Within HSE06 (relaxed in HSE06), hydrogen interstitial defect in a-In-Si-O, In/Si = 5/1 (sample average) (remark: a learned potential made the glass; the activation energy is too high, to judge by measurements on In-Ga-Zn oxides) is found to have an effective long-range hopping barrier with the deepest site as energy zero, charge +1 of 1.38 eV.

interstitial H in amorphous In-Ga-Zn-O with an In:Ga:Zn atomic ratio of 5:1:3 (168-atom model no. 4) was studied in HISS (remark: a learned potential made the glass; the activation energy is too high, to judge by measurements), where its effective long-range hopping barrier with the deepest site as energy zero, charge +1 equals 1.25 eV.